formula & symmetry & case & theory & result \\
\hline
Cu & Fm-3m & cleavage through a sheet of Pb on Cu sites in the (111) plane, 4.52 Pb per nm² or 1 per 4 primitive cells of the plane, neutral cell, cut between atomic planes 2.06 Å apart, with Pb on the relaxed surface after cleaving & r2SCAN & Bader charge of Pb 0.20 e; shortest Pb-Cu distance 2.714 Å; height of Pb above the outermost host atom 0.99 Å \\
silicon & Fd$\bar{3}$m, no. 227 & decohesion at a (111) layer of lead atoms substituting for silicon, Pb coverage 1.95 atoms nm⁻² or 1 per 4 primitive 1×1 cells of the plane, no net cell charge, cut through a 2.36 Å interlayer gap, Pb embedded in the bulk before separation & r2SCAN & Bader charge of Pb -0.22 e; shortest Pb-Si distance 2.539 Å; expansion normal to the sheet 0.14 Å \\